Calculated properties

Task: estimate the HISS result for a (11-20) film of MoBaF$_{6}$ (approximately 11 Å thick, indexed in the ordered unit cell, with Br on the outermost F sites).
Answer: E$_{vac}$ − E$_{VBM}$ 7.72 eV

Task: estimate the HSEsol result for tetragonal InIr$_{2}$Ti$_{2}$ in No. 127.
Answer: average DOS within approximately ±0.4 eV of the Fermi level 0.495 states/eV per atom

Q: What does DFT-r2SCAN give for cadmium at the aluminum position in Al$_{2}$ZnO$_{4}$ spinel (1-in-16 replacement)?
A: The net spin magnetisation per cell is 1 Bohr magnetons and the largest local magnetic moment (spin contribution) is 0.118 Bohr magnetons.

Q: What does DFT-r2SCAN give for the (1 1 0) surface plane of cubic AlAu$_{2}$ in No. 225 (t$_{film}$ = 8.5 Å) (remark: doubtful)?
A: The work function φ is 4.69 eV.

Task: estimate the r2SCAN+D4 result for monoclinic In$_{2}$Sb$_{4}$Te$_{9}$ in No. 8 (remark: doubtful: the gap is so narrow that the bands may be inverted).
Answer: m$_{e}$* 0.20 mₑ

Task: estimate the DFT-PBEsol result for a neutral sulfur monovacancy (site 5 of 6) in a sheet of Sb$_{3}$AsS$_{6}$ (40 atoms per supercell).
Answer: thickness d from the bottommost to the topmost atom 5.301 Å, mean outward displacement of first-shell atoms from the defect site -0.241 Å and maximum displacement of a host atom from its unrelaxed position 0.247 Å

Q: What does DFT-PBEsol give for palladium at the cobalt position (site 4 of 7) in hexagonal Co$_{6}$Ir in No. 187 (2.08% Pd-doped)?
A: The average DOS within approximately ±0.4 eV of the Fermi level is 1.074 states/eV per atom, the spin polarization P close to the Fermi level is -29.35 %, the net spin magnetisation per cell is 77.28 Bohr magnetons and the largest local magnetic moment (spin contribution) is 1.719 Bohr magnetons.

Task: estimate the DFT-HSE06 result for the (11$\bar{2}$0) surface plane of trigonal Al$_{6}$Cu$_{2}$CoRu in No. 156 (t$_{film}$ = 8.2 Å).
Answer: work function φ 4.56 eV

Task: estimate the DFT-r2SCAN result for the (0 0 1) surface plane of monoclinic WNiO$_{4}$ in No. 14 (t$_{film}$ = 5.0 Å).
Answer: magnetic moment per atom 0.33 μB per atom

Task: estimate the DFT-PBEsol result for beryllium at the iron position in cubic FeCo in No. 221 (1-in-16 replacement).
Answer: substitution energy -0.55 eV

Q: What does DFT-PBEsol give for a (10-10) film of CuMg$_{5}$ (~9 Å thick ({11-20} of the parent hexagonal lattice), outermost Mg replaced by In)?
A: The work function φ is 4.10 eV.

Q: What does DFT-r2SCAN give for the (1 0 1) surface plane of tetragonal Cu$_{2}$PdY$_{3}$ in No. 123 (t$_{film}$ = 9.8 Å)?
A: The theoretical energy band gap is 0.00 eV.

Task: estimate the PET-OMat-S+D3(BJ) (machine-learned potential) result for a neutral zinc monovacancy (site 1 of 2) in monoclinic Zn$_{2}$Hg$_{3}$BeTe$_{6}$ in No. 8 (36-atom supercell, referenced to the pure elements).
Answer: E$_{f}$ 1.51 eV

Q: What does rSCAN give for tetragonal SnAl$_{4}$SiSe$_{2}$ in No. 82?
A: The theoretical energy band gap is 1.19 eV.

Q: What does DFT-r2SCAN give for the (1 0 1) surface plane of tetragonal CuNb$_{2}$ in No. 140 (t$_{film}$ = 9.5 Å)?
A: The surface energy is 2.43 J/m^2.

Task: estimate the MN15 result for orthorhombic MgPb$_{2}$GeSe$_{3}$S in No. 25 (remark: doubtful: it includes the strain energy of another functional's geometry).
Answer: E$_{mix}$ (ref. Pb$_{2}$MgGeS$_{4}$ and Pb$_{2}$MgGeSe$_{4}$, both Pmm2) 2.416 meV atom⁻¹